Simulation summary

| crystal | space group | functional | result |
|---|---|---|---|
| Ga2CoFe | I4/mmm | r2SCAN meta-GGA | plasma frequency 2.96 eV; rms Fermi velocity 3.67 ×10⁵ m/s; resistivity times mean free path 22.4 ×10⁻¹⁶ Ω m²; lowest plasma frequency 2.90 eV; highest plasma frequency 2.99 eV; resistivity times mean free path along best axis 20.4 ×10⁻¹⁶ Ω m² |
| Fe8Nb3Hf | P3m1 | r2SCAN meta-GGA | plasma frequency 2.53 eV; rms Fermi velocity 2.06 ×10⁵ m/s; resistivity times mean free path 17.7 ×10⁻¹⁶ Ω m²; lowest plasma frequency 2.23 eV; highest plasma frequency 2.66 eV; resistivity times mean free path along best axis 16.3 ×10⁻¹⁶ Ω m² |
| CuTiZr | P4/mmm | r2SCAN meta-GGA | plasma frequency 2.98 eV; rms Fermi velocity 3.38 ×10⁵ m/s; resistivity times mean free path 19.6 ×10⁻¹⁶ Ω m²; lowest plasma frequency 2.16 eV; highest plasma frequency 3.31 eV; resistivity times mean free path along best axis 15.7 ×10⁻¹⁶ Ω m² |
| Ba2Zn2Sn | Cmmm | r2SCAN meta-GGA | plasma frequency 3.66 eV; rms Fermi velocity 5.67 ×10⁵ m/s; resistivity times mean free path 22.2 ×10⁻¹⁶ Ω m²; lowest plasma frequency 2.60 eV; highest plasma frequency 4.84 eV; resistivity times mean free path along best axis 13.1 ×10⁻¹⁶ Ω m² |
| In2Pt3Ca | P6/mmm | r2SCAN meta-GGA | plasma frequency 5.55 eV; rms Fermi velocity 9.10 ×10⁵ m/s; resistivity times mean free path 15.5 ×10⁻¹⁶ Ω m²; lowest plasma frequency 3.39 eV; highest plasma frequency 8.33 eV; resistivity times mean free path along best axis 7.63 ×10⁻¹⁶ Ω m² |
| Ga2Cu2Ca | P4/nmm | r2SCAN meta-GGA | plasma frequency 5.89 eV; rms Fermi velocity 7.63 ×10⁵ m/s; resistivity times mean free path 11.3 ×10⁻¹⁶ Ω m²; lowest plasma frequency 4.36 eV; highest plasma frequency 6.52 eV; resistivity times mean free path along best axis 9.05 ×10⁻¹⁶ Ω m² |
| Pd6NiTa | I4/mmm | r2SCAN meta-GGA | plasma frequency 3.92 eV; rms Fermi velocity 5.04 ×10⁵ m/s; resistivity times mean free path 17.4 ×10⁻¹⁶ Ω m²; lowest plasma frequency 3.67 eV; highest plasma frequency 4.03 eV; resistivity times mean free path along best axis 16.7 ×10⁻¹⁶ Ω m² |
| Ni7YO12 | Im-3 | r²SCAN+U | plasma frequency 2.61 eV; rms Fermi velocity 3.93 ×10⁵ m/s; resistivity times mean free path 31.2 ×10⁻¹⁶ Ω m²; spin polarisation of current 100 % |
| Rh4GeSi3 | Pm | r2SCAN meta-GGA | plasma frequency 2.60 eV; rms Fermi velocity 3.41 ×10⁵ m/s; resistivity times mean free path 26.6 ×10⁻¹⁶ Ω m²; lowest plasma frequency 1.31 eV; highest plasma frequency 3.61 eV; resistivity times mean free path along best axis 14.6 ×10⁻¹⁶ Ω m² |
| Ni9Mg2Ca | R-3m | r2SCAN meta-GGA | plasma frequency 3.70 eV; rms Fermi velocity 3.09 ×10⁵ m/s; resistivity times mean free path 12.9 ×10⁻¹⁶ Ω m²; lowest plasma frequency 3.34 eV; highest plasma frequency 3.86 eV; resistivity times mean free path along best axis 12.0 ×10⁻¹⁶ Ω m² |
| Ba8Se3S4 | C2/m | r²SCAN+rVV10 | plasma frequency 1.85 eV; rms Fermi velocity 3.71 ×10⁵ m/s; resistivity times mean free path 55.5 ×10⁻¹⁶ Ω m²; lowest plasma frequency 1.84 eV; highest plasma frequency 1.87 eV; resistivity times mean free path along best axis 54.9 ×10⁻¹⁶ Ω m² |
| Zn4Au8Y | I4/mmm | r2SCAN meta-GGA | plasma frequency 5.85 eV; rms Fermi velocity 8.50 ×10⁵ m/s; resistivity times mean free path 12.8 ×10⁻¹⁶ Ω m²; lowest plasma frequency 5.72 eV; highest plasma frequency 6.11 eV; resistivity times mean free path along best axis 11.8 ×10⁻¹⁶ Ω m² |
| Al6Mn6Zr | Imm2 | r2SCAN meta-GGA | plasma frequency 1.71 eV; rms Fermi velocity 2.16 ×10⁵ m/s; resistivity times mean free path 39.3 ×10⁻¹⁶ Ω m²; lowest plasma frequency 1.47 eV; highest plasma frequency 1.97 eV; resistivity times mean free path along best axis 31.3 ×10⁻¹⁶ Ω m² |
| ordered MnSb0.5As0.5 | P-6m2 | r2SCAN meta-GGA | plasma frequency 4.65 eV; rms Fermi velocity 6.20 ×10⁵ m/s; resistivity times mean free path 15.3 ×10⁻¹⁶ Ω m²; lowest plasma frequency 4.52 eV; highest plasma frequency 4.71 eV; resistivity times mean free path along best axis 15.2 ×10⁻¹⁶ Ω m² |
| In3Pt2ScY2 | Amm2 | r2SCAN meta-GGA | plasma frequency 3.88 eV; rms Fermi velocity 4.87 ×10⁵ m/s; resistivity times mean free path 17.3 ×10⁻¹⁶ Ω m²; lowest plasma frequency 2.80 eV; highest plasma frequency 5.34 eV; resistivity times mean free path along best axis 9.90 ×10⁻¹⁶ Ω m² |
| Pd2ScSr | P4/mmm | r2SCAN meta-GGA | plasma frequency 4.99 eV; rms Fermi velocity 5.92 ×10⁵ m/s; resistivity times mean free path 12.7 ×10⁻¹⁶ Ω m²; lowest plasma frequency 4.91 eV; highest plasma frequency 5.02 eV; resistivity times mean free path along best axis 12.4 ×10⁻¹⁶ Ω m² |
| IrZrCa | P4/nmm | r2SCAN meta-GGA | plasma frequency 3.26 eV; rms Fermi velocity 2.86 ×10⁵ m/s; resistivity times mean free path 14.7 ×10⁻¹⁶ Ω m²; lowest plasma frequency 1.95 eV; highest plasma frequency 3.75 eV; resistivity times mean free path along best axis 11.2 ×10⁻¹⁶ Ω m² |
| InCuEr | P-62m | r2SCAN meta-GGA | plasma frequency 3.79 eV; rms Fermi velocity 5.64 ×10⁵ m/s; resistivity times mean free path 19.9 ×10⁻¹⁶ Ω m²; lowest plasma frequency 2.51 eV; highest plasma frequency 5.52 eV; resistivity times mean free path along best axis 9.90 ×10⁻¹⁶ Ω m² |
| MoGaAl4 | P6322 | r2SCAN meta-GGA | plasma frequency 3.77 eV; rms Fermi velocity 7.47 ×10⁵ m/s; resistivity times mean free path 26.4 ×10⁻¹⁶ Ω m²; lowest plasma frequency 3.62 eV; highest plasma frequency 3.84 eV; resistivity times mean free path along best axis 24.8 ×10⁻¹⁶ Ω m² |
| Al11RhMg | C2/m | r2SCAN meta-GGA | plasma frequency 5.85 eV; rms Fermi velocity 7.59 ×10⁵ m/s; resistivity times mean free path 11.7 ×10⁻¹⁶ Ω m²; lowest plasma frequency 4.94 eV; highest plasma frequency 6.62 eV; resistivity times mean free path along best axis 9.45 ×10⁻¹⁶ Ω m² |
| Au4CuMg2Y | R-3m | r2SCAN meta-GGA | plasma frequency 5.49 eV; rms Fermi velocity 7.59 ×10⁵ m/s; resistivity times mean free path 13.1 ×10⁻¹⁶ Ω m²; lowest plasma frequency 4.52 eV; highest plasma frequency 5.92 eV; resistivity times mean free path along best axis 11.5 ×10⁻¹⁶ Ω m² |
| NiIr2Pt | I-4m2 | r2SCAN meta-GGA | plasma frequency 5.47 eV; rms Fermi velocity 4.48 ×10⁵ m/s; resistivity times mean free path 8.03 ×10⁻¹⁶ Ω m²; lowest plasma frequency 3.58 eV; highest plasma frequency 6.20 eV; resistivity times mean free path along best axis 6.45 ×10⁻¹⁶ Ω m² |
| Ag2Mg9Ca | I41/amd | r2SCAN meta-GGA | plasma frequency 3.97 eV; rms Fermi velocity 5.47 ×10⁵ m/s; resistivity times mean free path 18.5 ×10⁻¹⁶ Ω m²; lowest plasma frequency 3.22 eV; highest plasma frequency 4.30 eV; resistivity times mean free path along best axis 16.2 ×10⁻¹⁶ Ω m² |
| RuCuO4 | I41/a | r²SCAN+U+rVV10 | plasma frequency 2.55 eV; rms Fermi velocity 2.92 ×10⁵ m/s; resistivity times mean free path 23.3 ×10⁻¹⁶ Ω m²; lowest plasma frequency 1.76 eV; highest plasma frequency 2.87 eV; resistivity times mean free path along best axis 19.4 ×10⁻¹⁶ Ω m² |